r2SCAN molecular dynamics run on bare Pt(111), one impact of a neutral 14.3 eV Xe atom, incident at 45° from the normal, on a line that passes 0.88 Å from Pt at the top and 1.29 Å from Pt at the top, slab at 0 K, depths below the host's highest atom, negative above it (remark: one trajectory, not a mean) finished: distance between the projectile and the closest atom at time 1.3 fs = 4.42 Å, distance between the projectile and the closest atom at time 16.5 fs = 3.87 Å, distance between the projectile and the closest atom at time 30.6 fs = 3.41 Å, distance between the projectile and the closest atom at time 44.8 fs = 3.01 Å, distance between the projectile and the closest atom at time 59.1 fs = 2.73 Å, distance between the projectile and the closest atom at time 73.9 fs = 2.20 Å
r2SCAN molecular dynamics run on fluorinated (-111) facet of m-HfO2 carrying 18.3 F per nm², one impact of a neutral 50 eV Ar atom, incident at 90° to the surface plane, undeflected path 1.14 Å from F and 1.30 Å from Hf, respectively 1.0 Å above and 0.5 Å below the highest host atom, depth positive below that atom, target temperature 0 K (remark: one trajectory, not a mean) finished: distance between the projectile and the closest atom at time 27.4 fs = 1.83 Å, distance between the projectile and the closest atom at time 28.3 fs = 1.83 Å, distance between the projectile and the closest atom at time 45.5 fs = 1.68 Å, distance between the projectile and the closest atom at time 114.2 fs = 2.39 Å, distance between the projectile and the closest atom at time 239.1 fs = 2.38 Å, distance between the projectile and the closest atom at time 323.1 fs = 2.39 Å
r2SCAN molecular dynamics run on bare W(110) slab, one impact of a neutral 25 eV Ar atom, incidence: normal, impact parameters: 0.87 Å (first-layer W) and 0.84 Å (W, 2.1 Å deep), slab temperature: 0 K, depth origin: topmost host atom, positive downward (remark: one trajectory, not a mean) finished: distance between the projectile and the closest atom at time 36.6 fs = 1.88 Å, distance between the projectile and the closest atom at time 45.7 fs = 2.03 Å, distance between the projectile and the closest atom at time 62.5 fs = 2.54 Å, distance between the projectile and the closest atom at time 77.8 fs = 3.47 Å, distance between the projectile and the closest atom at time 85.4 fs = 3.79 Å, distance between the projectile and the closest atom at time 100.5 fs = 4.64 Å
r2SCAN molecular dynamics run on Cl/Si(100)-(2×1) (two Cl per dimer, one on each atom), one impact of a neutral 50 eV Ar atom, incident along the normal, aimed at a point 0.1 Å from the highest atom, which is Cl, on a line that passes 0.10 Å from Cl 1.9 Å above the top and 0.67 Å from Si at the top, slab at 0 K, depths below the host's highest atom, negative above it (remark: one trajectory, not a mean) finished: distance between the projectile and the closest atom at time 0.8 fs = 3.68 Å, distance between the projectile and the closest atom at time 5 fs = 3.03 Å, distance between the projectile and the closest atom at time 9.2 fs = 2.38 Å, distance between the projectile and the closest atom at time 13.5 fs = 1.76 Å, distance between the projectile and the closest atom at time 18.8 fs = 1.35 Å, distance between the projectile and the closest atom at time 20.1 fs = 1.38 Å
r2SCAN molecular dynamics run on (0001) graphite surface, one impact of a neutral 14 eV Ar atom, 60° off-normal incidence, aimed along a line 1.38 Å from one top-layer C atom and 1.31 Å from another, substrate temperature 0 K, depths relative to the highest substrate atom, negative above it (remark: one trajectory, not a mean) finished: distance between the projectile and the closest atom at time 43.9 fs = 2.19 Å, distance between the projectile and the closest atom at time 51.4 fs = 2.34 Å, distance between the projectile and the closest atom at time 70.5 fs = 2.53 Å, distance between the projectile and the closest atom at time 89.8 fs = 3.02 Å, distance between the projectile and the closest atom at time 118.5 fs = 3.54 Å, distance between the projectile and the closest atom at time 137.7 fs = 3.74 Å